A Mo atom (in F5Mo; bonded to 5 F, and to Cu of the surface) of the adsorbed product of the step MoF6 → MoF5* + F* on bare (111)-oriented copper surface (areal coverage of 1.14 per square nanometer) was studied in r2SCAN ΔSCF on r2SCAN+rVV10 geometries (remark: its lab check passed, but had no case like this; may be in another magnetic state; its calibration, in a metal, may not carry over; the product may have lower forms; less sure for a transition metal in a compound), where its Mo 3d5/2 binding energy (referenced to the Fermi level, calibrated to one measured line) equals 228.87 eV. Within r2SCAN ΔSCF on r2SCAN+rVV10 geometries, a surface Mo atom (bonded to 10 Mo, and to C and Co of the adsorbate; level with the adsorbate-free surface's top heavy atom) beside the adsorbed product of the step CCTBA → CO* + C11H10Co2O5* (CCTBA dissociates at its Co-C bond) on bare (110)-oriented molybdenum surface (areal coverage of 0.89 per square nanometer) (remark: its lab check passed, but had no case like this; the product may have lower forms) is found to have a Mo 3d5/2 binding energy (referenced to the Fermi level, calibrated to one measured line) of 227.79 eV, a Mo 3d5/2 chemical shift referenced to the substrate's own Mo 3d5/2 line of -0.10 eV, a Mo 3d5/2 CLS in the initial-state approximation, relative to the substrate peak of -0.10 eV and a Mo 3d5/2 final-state shift vs. the substrate line of 0.00 eV.